Crystal; Symmetry; System; Method; Strain normal to the (0001) plane [%]
PbRuTeO6; #149; +1% equibiaxial strain in (0001); HSE06 hybrid DFT; -1.064
Ca3Sb2S4Te2; R-3m; +1.5% biaxial strain in the (0001) plane; r2SCAN+D3(BJ); -1.328
CaMg2Sb2; #164; +2% equibiaxial strain in (0001); GGA-PBEsol; -1.331
Sn2GeSi2; R-3m; +0.8% biaxial strain in the (0001) plane; r2SCAN meta-GGA; -0.350
MgCd3SSe3; #160; +2% equibiaxial strain in (0001); HSE06 hybrid DFT; -1.615
InAl3N4; #160; +3.6% equibiaxial strain in (0001); GGA-PBEsol; -1.555
GeAs2Te4; #166; +2.4% equibiaxial strain in (0001); r2SCAN+rVV10; -2.830
Hf2S; P63/mmc; -1.5% biaxial strain in the (0001) plane; r2SCAN meta-GGA; 1.027
SnB2TiS6; R-3; +0.5% biaxial strain in the (0001) plane; HSE06 hybrid DFT; -0.663
In5N2P2As; #160; +2.4% equibiaxial strain in (0001); r2SCAN meta-GGA; -1.447
Ag2ZrCl6; #148; +2% equibiaxial strain in (0001); r2SCAN+D3(BJ); -1.529
FrKI2; #166; -3% equibiaxial strain in (0001); r2SCAN meta-GGA; 3.313
LaY2LuO6; #156; -1.5% equibiaxial strain in (0001); r2SCAN meta-GGA; 1.757
In3Al2P2Sb3; #160; -3% equibiaxial strain in (0001); r2SCAN meta-GGA; 1.722
AlB2N3; #186; -1% equibiaxial strain in (0001); r2SCAN meta-GGA; 0.232
GeSc2STe3; R3m; +0.5% biaxial strain in the (0001) plane; r2SCAN+rVV10; -0.286
InGaAl4P6; #156; -3% equibiaxial strain in (0001); r2SCAN meta-GGA; 1.584
ScAgO2; P63/mmc; +0.5% biaxial strain in the (0001) plane; GGA-PBEsol; -0.249
Al2WO6; #162; -1.2% equibiaxial strain in (0001); r2SCAN meta-GGA; 0.915
GaAl5N5P; P3m1; +2% biaxial strain in the (0001) plane; GGA-PBEsol; -1.495
Y2Sc3In2N7; #160; -4.5% equibiaxial strain in (0001); HSE06 hybrid DFT; 2.267
AlSnTe3; #162; -2% equibiaxial strain in (0001); r2SCAN+rVV10; 1.084
GaAl2PSb2; #156; +1.2% equibiaxial strain in (0001); r2SCAN meta-GGA; -0.573
3R-tantalum disulfide; -; +1% equibiaxial strain in (0001); r2SCAN+D3(BJ); -0.260